First-principles data

Task: estimate the HSE06+rVV10 on r²SCAN+rVV10 geometries result for single Li atom on suspended pristine single-layer h-BN, 6% biaxial tension applied (as adsorbed, periodic sheet model with 72 atoms).
Answer: E_HOMO vs. vacuum level on the side with the atom -3.02 eV and lowest unoccupied level relative to vacuum on the atom side -1.80 eV

Q: What does r²SCAN+rVV10 give for lone chromium adatom on suspended monolayer 1H-MoSe₂ with a molybdenum monovacancy (as adsorbed, periodic sheet model with 80 atoms)?
A: The E_HOMO vs. vacuum level on the side with the atom is -5.54 eV and the lowest unoccupied level relative to vacuum on the atom side is -4.49 eV.

Task: estimate the HSE06+rVV10 on r²SCAN+rVV10 geometries result for isolated Rh atom on substrate-free 1H-MoSe₂ single layer with a through-thickness Se divacancy, one Se atom missing from each face at the same lateral site (as adsorbed, periodic sheet model with 79 atoms).
Answer: E_HOMO vs. vacuum level on the side with the atom -5.69 eV and lowest unoccupied level relative to vacuum on the atom side -4.09 eV

Q: What does r²SCAN+rVV10 give for one Cu atom on a free-standing GaSe monolayer missing one Se atom from its upper face (adsorbed state reached from the upper face, periodic substrate layer of 63 atoms)?
A: The E_HOMO vs. vacuum level on the side with the atom is -4.78 eV and the lowest unoccupied level relative to vacuum on the atom side is -4.18 eV.

Task: estimate the HSE06+rVV10 on r²SCAN+rVV10 geometries result for Au adatom on freestanding pristine 1H-MoS₂ monolayer, biaxially stretched by 6% (as adsorbed, periodic sheet model with 81 atoms) (remark: the spin state depends on the k-mesh).
Answer: E_HOMO vs. vacuum level on the side with the atom -5.24 eV and lowest unoccupied level relative to vacuum on the atom side -4.90 eV

Q: What does r²SCAN+rVV10 give for one Cr atom on free-standing monolayer 1H-MoS2 with two neighbouring empty S columns (where it lands, in a periodic sheet of 77 atoms)?
A: The E_HOMO vs. vacuum level on the side with the atom is -5.65 eV and the lowest unoccupied level relative to vacuum on the atom side is -4.87 eV.

Task: estimate the HSE06+rVV10 on r²SCAN+rVV10 geometries result for free-standing h-BN monolayer with one six-membered ring removed, plus one Na adatom (as adsorbed, periodic sheet model with 66 atoms).
Answer: E_HOMO vs. vacuum level on the side with the atom -4.72 eV and lowest unoccupied level relative to vacuum on the atom side -2.59 eV

Task: estimate the HSE06+rVV10 on r²SCAN+rVV10 geometries result for single Sb atom on freestanding pristine monolayer 1T-HfSe₂ (as adsorbed, periodic sheet model with 48 atoms).
Answer: E_HOMO vs. vacuum level on the side with the atom -5.35 eV and lowest unoccupied level relative to vacuum on the atom side -4.64 eV